First-principles data

Sb2O3 [Cmcm] by r2SCAN+rVV10 (remark: doubtful: it includes the strain energy of another functional's geometry) => energy difference ΔE with respect to the Pccn phase 305.9 meV atom⁻¹